Simulation summary

Crystal  Space group  System  Method  Remark  Net magnetic moment [μB per atom]
Co<sub>5</sub>Mn<sub>4</sub>  I4/mmm  uniaxially strained by +1.2% along [100]  r²SCAN  -  2.53
BPt<sub>4</sub>U  P6/mmm  +1.5% biaxial strain parallel to (11-20), zero out-of-plane strain  PBEsol+SOC  -  0.29
F<sub>6</sub>InNi  R-3  AFM, alternating (0001) planes  HSE  -  0.00
Al<sub>2</sub>CdFeRh<sub>4</sub>  P4/mmm  -  GGA-PBEsol  -  0.55
AgCa<sub>2</sub>Co<sub>3</sub>  R-3m  -  GGA-PBEsol  -  0.58
FeNiF6  R-3  at 8 GPa  GGA-PBEsol  -  0.75
weberite-type Gd<sub>3</sub>NbO<sub>7</sub>  C222<sub>1</sub>  sheared by +3% between the [010] and [100] axes  r²SCAN  -  1.91
Co<sub>2</sub>GaSc<sub>3</sub>  P4/mmm  AFM, alternating (110) planes  GGA-PBEsol  -  0.00
NbO<sub>8</sub>TiV<sub>2</sub>  P2/m  P = 7.5 GPa  GGA-PBEsol  -  0.24
B<sub>4</sub>CoFe<sub>2</sub>Ni  Cm  -  GGA-PBEsol  doubtful: it relaxed to a cell whose proportions differ from the given one's by over 8%  0.16
Ni<sub>4</sub>Rh  I4/m  -  PBEsol+SOC  -  0.69
BiCuFe  P4/nmm  uniaxially strained by +1.6% along [001]  r²SCAN  -  0.91